Computed values

MgCu<sub>2</sub>Zn<sub>10</sub> in P-1, platinum-for-copper substitution (Pt<sub>Cu</sub>) (site 2 of 2), site fraction 1/4 | BEEF-vdW | DOS within ~0.4 eV of E<sub>F</sub> 0.273 states/eV per atom
InGa<sub>2</sub>Te<sub>2</sub>Se in Cm | rev-vdW-DF2 | CBM effective mass 0.16 m0
Fe<sub>5</sub>Pt(11-20) surface in R-3m, film 7.7 angstroms in thickness | r2SCAN (remark: not the ground state) | workfunction 4.04 eV
Ti<sub>3</sub>Pd<sub>5</sub> in P4/mmm, beryllium-for-palladium substitution (Be<sub>Pd</sub>) (next to 2 Pd and 8 Ti), dopant: Be, 10% | r2SCAN | DOS within ~0.4 eV of E<sub>F</sub> 0.655 states/eV per atom
Ca<sub>2</sub>IrInN in P4/mmm, oxygen-for-nitrogen substitution (O<sub>N</sub>), site fraction 1/6 | PBEsol | DOS within ~0.4 eV of E<sub>F</sub> 0.431 states/eV per atom
SiSn(100) surface in Pnnm, 12.0 Å film with H-terminated surfaces | PBEsol | surface energy referenced to the bulk and molecular H<sub>2</sub> 0.496 J/m^2
Sc<sub>5</sub>Sb<sub>4</sub>Se in Immm, neutral native antimony interstitial (Sb<sub>i</sub>), 30-atom cell, chemical potentials of the pure elements | PET-OMat-S (machine-learned potential) | E<sub>f</sub> 3.01 eV
Sr2CaNbO6 in P21/c | HSE06 | DOS within ~0.4 eV of E<sub>F</sub> 0.604 states/eV per atom
TiV<sub>2</sub>C in Cmcm | SevenNet-0 (machine-learned potential) | B<sub>0</sub> 202 GPa
La<sub>2</sub>Ni<sub>3</sub>PtSi<sub>4</sub> in P-4m2 | PBEsol | DOS within ~0.4 eV of E<sub>F</sub> 0.560 states/eV per atom
Co<sub>2</sub>PdNi<sub>4</sub>(11-20) surface in R-3m, film 6.3 angstroms in thickness | LDA | magnetic moment per atom 0.96 μB/atom
InTeS(001) surface in P2<sub>1</sub>/c, film 13.2 angstroms in thickness | MS-B86bl | VBM depth below vacuum 5.36 eV
Sn3Ge4 in P-1, neutral Sn vacancy (site 3 of 3), 28-atom cell | PBEsol | DOS within ~0.4 eV of E<sub>F</sub> 0.271 states/eV per atom
PdIn2 in Fm-3m | LDA | calculated E<sub>gap</sub> 0.00 eV
LaYGa<sub>2</sub>Al<sub>2</sub>(11-20) surface in P-3m1, film 4.3 angstroms in thickness | r2SCAN | E<sub>surf</sub> 1.25 J/m^2
Cu<sub>3</sub>TaNbO<sub>8</sub> in P1 | PBEsol (remark: not the ground state) | speed of sound (longitudinal, polycrystalline) 5.216 km/s | polycrystalline shear wave velocity 2.733 km/s | Debye temperature derived from elastic moduli 403.7 K
CaTiF<sub>6</sub> in Fm-3m | HSE06 | calculated E<sub>gap</sub> 6.99 eV
GaAl<sub>2</sub>N<sub>3</sub> in P4/nmm, phosphorus-for-nitrogen substitution (P<sub>N</sub>) (next to 5 Al and 1 Ga), site fraction 1/24 | r2SCAN | unit-cell parameter a 2.934 Å | lattice parameter c 12.49 Å | average distance from the impurity site to the 6 nearest atoms 2.234 Å | relative change in mean atomic volume 3.872 %
In<sub>6</sub>Ga<sub>2</sub>TeSe<sub>7</sub>, neutral indium vacancy (V<sub>In</sub>) (site 3 of 6) in a sheet, 32 atoms per supercell | AM05 | workfunction 5.27 eV
Ba<sub>3</sub>Sr<sub>3</sub>Bi<sub>2</sub>SbCl<sub>3</sub> in Cm | PBEsol (remark: doubtful) | ε<sub>s</sub> 19.5
Na<sub>2</sub>PdO<sub>3</sub> in C2/m, lithium-for-sodium substitution (Li<sub>Na</sub>) (site 2 of 3), site fraction 1/12 | AM05 (remark: doubtful: it includes the strain energy of another functional's geometry) | substitution energy E<sub>sub</sub> -0.94 eV
HfTa<sub>3</sub>C<sub>2</sub> in P-3m1, zirconium-for-hafnium substitution (Zr<sub>Hf</sub>), site fraction 1/6 | r2SCAN | DOS within ~0.4 eV of E<sub>F</sub> 0.463 states/eV per atom
Pt<sub>3</sub>SeTe<sub>5</sub> in P31m, neutral tellurium vacancy (V<sub>Te</sub>) (site 2 of 2), 27-atom cell, chemical potentials of the pure elements | r2SCAN | E<sub>f</sub> 1.67 eV
InGa<sub>3</sub>N<sub>2</sub>Sb<sub>2</sub> in Cm | MACE-MPA-0 (machine-learned potential) (remark: without LO-TO splitting) | highest Γ-point phonon frequency 408 cm^-1